First-principles data

Calculations on MoCl5 adsorbed on a full inhibitor layer of butanethiol (bound by BuSH + F* → C4H9S* + HF; 4.2 per nm²) on amorphous HfO2 with 6.7 F per nm² (1.19 nm² cell) with transition-state theory on r2SCAN+rVV10 (remark: not checked against measurements; one patch of a glass that a learned potential made; the slab has a lower form; with estimated vibrations) yield a molecular desorption activation energy from the local Arrhenius slope at 400 °C of 0.62 eV, a log10 A (s⁻¹), molecular desorption, 400 °C of 16.5, a log10 k_des (k_des in s⁻¹) for desorption of the intact molecule at 250 °C of 10.5, a log10 k_des (k_des in s⁻¹) for desorption of the intact molecule at 400 °C of 11.9 and a log10 k_des (k_des in s⁻¹) for desorption of the intact molecule at 550 °C of 12.7.
With transition-state theory on rev-vdW-DF2//r2SCAN+rVV10, we obtain for the reaction [C4H7O2]* + Ru(tmm)(CO)3 → [C4H7O2]Ru(tmm)(CO)2* + CO (Ru(tmm)(CO)3 = tricarbonyl(trimethylenemethane)ruthenium) at a full inhibitor layer of butanoic acid (bound by nPrCOOH → C4H7O2* + ½ H2; 5.6 per nm²) on bare TiN(100) slab (1.78 nm² cell, gas at 10 Pa) (remark: not checked against measurements; from a constrained structure, not a true saddle; its electronic state is in doubt; with estimated vibrations) a log10 of the rate constant from the adsorbed state in s⁻¹ at 250 °C of -62.0.
With optB88-vdW//r2SCAN+rVV10, we obtain for H2 adsorbed on a full inhibitor layer of butyltrihydroxysilane (bound by Si(nBu)(OH)3 + H* → SiC4H11O2* + H2O; 2.8 per nm²) on a-SiO₂ slab with 4.1 surface OH per nm² (1.45 nm² cell) (remark: r2SCAN+rVV10 missed its lab check on layers' densities and losses; one patch of a glass that a learned potential made; the slab has a lower form) a molecular adsorption energy (negative if bound) of -0.13 eV.
With transition-state theory on r2SCAN+rVV10, we obtain for the reaction [C8H17O3P]H* + HfCp(NMe2)3 → [C8H17O3P]Hf(C5H5)(NMe2)2* + HNMe2 (HfCp(NMe2)3 = (cyclopentadienyl)tris(dimethylamido)hafnium) at a full inhibitor layer of octylphosphonic acid (bound by OctPO3H2 → PC8H18O3* + ½ H2; 5.4 per nm²) on pristine Cu(111) (1.48 nm² cell, gas at 10 Pa) (remark: not checked against measurements; from a constrained structure, not a true saddle; the final products' energy is unknown; with estimated vibrations) a log10 of the site-normalised net rate (s⁻¹) at 150 °C, parallel reactions not considered of -122.7, a log10 of the site-normalised net rate (s⁻¹) at 250 °C, parallel reactions not considered of -99.8 and a log10 of the site-normalised net rate (s⁻¹) at 350 °C, parallel reactions not considered of -84.1.
Calculations on the reaction [C6H5N]H* + AlEt3 → [C6H5N]AlEt2* + C2H6 (AlEt3 = triethylaluminium) at a full inhibitor layer of aniline (bound by aniline → C6H6N* + ½ H2; 2.7 per nm²) on pristine W(110) (1.48 nm² cell, gas at 10 Pa) with transition-state theory on rev-vdW-DF2//r2SCAN+rVV10 (remark: not checked against measurements; with estimated vibrations) yield an Arrhenius E_a of the reaction from the adsorbed state at 250 °C of 1.07 eV, a log10 of the rate constant from the adsorbed state in s⁻¹ at 250 °C of 2.7, a log k_b (base 10, backward reaction, s⁻¹) at 250 °C of -1.1, an Arrhenius activation energy of the gaseous product's desorption step, 250 °C of 0.37 eV, a 250 °C desorption rate constant of the gaseous product, as log10(k/s⁻¹) of 12.2 and a log10 γ (γ = reaction probability per collision) at 250 °C of -6.5.
Calculations on the reaction C3H8ClSi* + H2O → SiMe3Cl + OH* at a full inhibitor layer of chlorotrimethylsilane (bound by SiMe3Cl → SiC3H8Cl* + ½ H2; 2.5 per nm²) on pristine Ru(0001) (1.57 nm² cell) with optB88-vdW//r2SCAN+rVV10 (remark: r2SCAN+rVV10 missed its lab check on layers' densities and losses; a barrierless path may exist; a higher saddle may lie on the way; includes a rearrangement of the surface; other bonds change too; some of the layer's molecules broke further as it was packed) yield a barrier height measured from the adsorbed state of 0.50 eV.
With r2SCAN+rVV10, we obtain for tris(methylcyclopentadienyl)yttrium adsorbed on a-Si₃N₄ with 4.3 NH₂/nm² and 4.3 NH/nm² (1.16 nm² cell) (remark: not checked against measurements; one patch of a glass that a learned potential made; the reference surface relaxed to a lower form; the slab has a lower form) a molecular adsorption energy (negative if bound) of -1.46 eV.
Calculations on the reaction MoO2Cl2 → MoO2Cl* + Cl* at a full inhibitor layer of hexanethiol (bound by HexSH → C6H13S* + ½ H2; 5.9 per nm²), less one molecule per cell, on pristine Mo(110) (1.54 nm² cell, gas at 10 Pa) with transition-state theory on optB88-vdW//r2SCAN+rVV10 (remark: not checked against measurements; from a constrained structure, not a true saddle; the adsorbed precursor is ionized, so this holds only at about one per cell; the inhibitors move aside, over an unknown barrier; the rate leaves out the wait in a deeper state, so may be far too fast; the reference layer relaxed to a lower form; the top may be a constrained point on the way into the layer; with estimated vibrations) yield a log10 of the rate constant from the adsorbed state in s⁻¹ at 400 °C of 7.0.
Calculations on bis(ethylcyclopentadienyl)ruthenium adsorbed on a full inhibitor layer of aniline (bound by aniline + OH* → C6H6N* + H2O; 4.9 per nm²) on wurtzite ZnO(0001) surface hydroxylated with 5.6 OH/nm² at bridging sites (1.44 nm² cell) with transition-state theory on HSE06-D3(BJ)//r2SCAN+rVV10 (remark: not checked against measurements; the polar slab has an unscreened field; with estimated vibrations) yield a molecular desorption activation energy from the local Arrhenius slope at 250 °C of 0.69 eV, a log10 k_des (k_des in s⁻¹) for desorption of the intact molecule at 150 °C of 9.9, a log10 k_des (k_des in s⁻¹) for desorption of the intact molecule at 250 °C of 11.6 and a log10 k_des (k_des in s⁻¹) for desorption of the intact molecule at 350 °C of 12.6.
Calculations on the reaction C4H7O* → C4H6O + H* at a full inhibitor layer of butanal (bound by butanal → C4H7O* + ½ H2; 5.4 per nm²) on bare Pt(111) (1.67 nm² cell) with transition-state theory on r2SCAN+rVV10 (remark: this method missed its lab check on layers' densities and losses; other bonds change too; the loss may only thin the layer; the reference surface relaxed to a lower form) yield a log10 of the site-normalised net rate (s⁻¹) at 150 °C, parallel reactions not considered of -4.7, a log10 of the site-normalised net rate (s⁻¹) at 250 °C, parallel reactions not considered of -0.2, a log10 of the site-normalised net rate (s⁻¹) at 350 °C, parallel reactions not considered of 2.8 and a log10 of the site-normalised net rate (s⁻¹) at 450 °C, parallel reactions not considered of 5.0.